DFT results

Compound & Space group & Theory & Shear modulus μ [GPa] & Young's modulus of elasticity [GPa] \\
\hline
orthorhombic LaTaO4 & - & r2SCAN & 72 & 184 \\
tetragonal Be3P2 (beryllium phosphide) & #122 & r2SCAN & 78 & 182 \\
tetragonal intermetallic Pt7Pb & #139 & r2SCAN & 43 & 121 \\
double perovskite Ca2MnReO6 & #14 & r2SCAN & 63 & 162 \\